First-principles data

Si(001)-2×1 with adsorbed H on all spectator sites, band of the bend of CH bonded to C and Si (the 2nd highest in wavenumber of 3 such; one mode per cell) at the reacting site after the step C2H2(g) → C2H2* (at the two atoms of one dimer (bare Si and bare Si)), 2.4 nm² supercell by GGA-PBEsol (remark: not checked against measurements; the product may have lower forms; rough, from few k-points) => IR intensity per cell summed over both in-plane directions 0.0 km/mol
hydroxylated rutile SnO2(110), with 4.7 terminal OH and 4.7 bridging OH per nm², band of the O-H stretch of hydrogen-bonded OH bonded to two Sn (6 modes per cell), 1.3 nm² supercell by r²SCAN+rVV10 (remark: not checked against measurements) => out-of-plane IR intensity per cell 250 km/mol
β-Si<sub>3</sub>N<sub>4</sub>(0001) with surface densities of 6.0 nm⁻² for OH and 6.0 nm⁻² for NH, band of the bend of NH bonded to two Si (mixed with the torsion of OH bonded to Si; bend of OH bonded to Si; the lower in wavenumber of 2 such; 9 modes per cell), 1.5 nm² supercell by r²SCAN+rVV10 (remark: not checked against measurements) => out-of-plane IR intensity per cell 15 km/mol
a-SiO<sub>2</sub> with 4.1 surface OH sites per nm², band of the O-H stretch of weakly hydrogen-bonded OH bonded to Si (one mode per cell) at the reacting site after the step O-H* + Si2Cl6 → O-Si(SiCl3)Cl2* + HCl (SiCl3 = trichlorosilyl), 1.5 nm² supercell by GGA-PBEsol (remark: not checked against measurements; one small patch, and a learned potential made the glass; the product may have lower forms; rough, from few k-points) => IR intensity per cell summed over both in-plane directions 990 km/mol
bare AlN(10-10), band of the rock of CH3 bonded to N (the 3rd highest in wavenumber of 4 such; one mode per cell) at the reacting site after the step SiMe3(NMe2) → SiMe3* + NMe2*, 0.9 nm² supercell by GGA-PBEsol (remark: not checked against measurements; the product may have lower forms; rough, from few k-points) => IR intensity per cell summed over both in-plane directions 0.1 km/mol
hydroxylated bixbyite In<sub>2</sub>O<sub>3</sub>(111) surface with 3.4 bridging OH/nm², band of the bend of OH bonded to three In (the lower in wavenumber of 2 such; 3 modes per cell) at the reacting site after the step O-H* + HfCl4 → O-HfCl3* + HCl, 1.8 nm² supercell by rev-vdW-DF2 (remark: not checked against measurements; noisy force constants; the product may have lower forms) => out-of-plane IR intensity per cell 32 km/mol
Ge(100)-(2×1):H,OH (one of each per dimer, OH at the same end of every dimer in a row), band of the symmetric Si-C stretch of CH3 bonded to Si (one mode per cell) at the reacting site after the step O-H* + SiMe3(NMe2) → O-SiMe3* + HNMe2, 1.3 nm² supercell by GGA-PBEsol (remark: not checked against measurements; the product may have lower forms) => out-of-plane IR intensity per cell 0.1 km/mol
(0001)-oriented α-Al<sub>2</sub>O<sub>3</sub> with a hydroxylated surface (15.3 bridging OH sites/nm²), band of the Mo-F stretch of F bonded to Mo (mixed with the bend of OH bonded to two Al; the lower in wavenumber of 2 such; one mode per cell) at the reacting site after the step O-H* + MoF6 → O-MoF5* + HF, 1.4 nm² supercell by GGA-PBEsol (remark: not checked against measurements; the product may have lower forms; less sure, as it couples to atoms that were held) => out-of-plane IR intensity per cell 9.3 km/mol
hydroxyl-terminated monoclinic HfO<sub>2</sub>(-111) with 2.3 terminal and 2.3 bridged OH per nm², band of the rock of CH3 bonded to Si (the highest in wavenumber of 3 such; 3 modes per cell) at the reacting site after the step O-H* + SiMe3Cl → O-SiMe3* + HCl, 1.3 nm² supercell by GGA-PBEsol (remark: not checked against measurements; the product may have lower forms) => out-of-plane IR intensity per cell 17 km/mol
clean Mo(110) surface, band of the up-and-down vibration of H bonded to three Mo (mixed with the in-plane vibration of H bonded to three Mo; one mode per cell) at the reacting site before the step Br* + H* → HBr (earlier: HBr dissociates at a bond to H), 1.1 nm² supercell by r²SCAN+rVV10 (remark: not checked against measurements) => out-of-plane IR intensity per cell 0.2 km/mol
GaN(0001) with 0.75 ML OH and 0.25 ML H<sub>2</sub>O on the top-layer Ga atoms, band of the O-H stretch of hydrogen-bonded OH bonded to Ga (one mode per cell), 1.0 nm² supercell by GGA-PBEsol (remark: not checked against measurements; the slab has an unscreened polarization field; rough, from few k-points) => IR intensity per cell summed over both in-plane directions 370 km/mol
clean AlAs(110), band of the rock of CH3 bonded to C (the highest in wavenumber of 3 such; one mode per cell) at the reacting site after the step AsH2C(CH3)3(g) → AsHC(CH3)3* + H* (at two bonded surface atoms (bare Al and bare As)), 1.4 nm² cell by GGA-PBEsol (remark: not checked against measurements; the product may have lower forms) => out-of-plane IR intensity per cell 16 km/mol